With r2SCAN, we obtain for Zr₂Ta₂GaB₆ (P3m1, No. 156) a density ρ of 9.11 g/cc, an energy relative to competing phases of 67 meV per atom, a cohesion energy of 6.95 eV atom⁻¹ and a total DOS at the Fermi energy of 0.20 per eV per atom.

With r2SCAN+rVV10, we obtain for R-3c GaF3(0001) on R-3c AlF3(0001), fit 3 a work of separation of 2.91 J/m^2, a shortest interatomic distance across the interface of 1.80 Å and an interface dipole barrier of -1.21 eV.

Calculations on Fm-3m BaSe (100) on a F-43m InSb (100) substrate with r2SCAN+rVV10 with HSE06 band edges yield a barrier height for holes going from BaSe to InSb of -1.71 eV and a barrier height for electrons going from InSb to BaSe of 0.873 eV.

Calculations on TiTa₂GeCN (P6₃mc, No. 186) with r2SCAN yield a strain ε of the best symmetry-retaining coincidence lattice with 4H-SiC(0001) of 0.9 %, a minimum coincidence cell area A_min on 4H-SiC(0001) for a misfit of at most 2% of 8 Å², a lattice mismatch strain on 4H-SiC(0001) (best simple match that preserves symmetry) of 0.9 % and a misfit strain for the best simple match to 4H-SiC(0001) of 0.9 %.

With r2SCAN+rVV10, we obtain for P-6m2 MoP(10-10) on Pmc21 AlGaN2(010) [wurtzite (10-10)] a shortest interatomic distance across the interface of 1.80 Å and an interface dipole barrier of 1.82 eV.

With r2SCAN+rVV10, we obtain for Fm-3m Pt (111)/R32 Ga₇Te₁₀ (01-12) (remark: this method failed a lab check: work of separation) a work of separation of 2.03 J/m^2.

Calculations on the nickel–lead interface with r2SCAN yield a specific interface energy σ_int of 0.625 J/m^2 and a work of separation W_sep of 1.81 J/m^2.

Calculations on the WTe₃O₁₂(10-14) surface (R-3, No. 148) with r2SCAN+rVV10 yield a semilocal ionisation potential IP = E_vac − E_V of 8.62 eV and a depth of the conduction band minimum below the vacuum level in semilocal DFT of 6.20 eV.

With r2SCAN+rVV10 with HSE06 band edges, we obtain for F-43m InP (110) on a Cmc2₁ BaZnF₄ (010) substrate, coincidence cell 2 a barrier height for holes going from InP to BaZnF₄ of 4.30 eV and a barrier height for electrons going from BaZnF₄ to InP of -1.48 eV.

Calculations on Ta2N3F (C2/m) with r2SCAN yield a density ρ of 8.55 g/cc, an energy relative to competing phases of 58 meV per atom and a cohesion energy of 6.85 eV atom⁻¹.

With r2SCAN+rVV10, we obtain for Pm-3m KZnF3(100) on Pm-3m BaZrO3(100) a work of separation of 2.42 J/m^2, a shortest interatomic distance across the interface of 1.91 Å and an interface dipole barrier of 1.61 eV.

Calculations on Ti₄Ga₂N (P4/mmm, No. 123) with r2SCAN yield a shear modulus of elasticity of 84 GPa and a Young's modulus of elasticity of 212 GPa.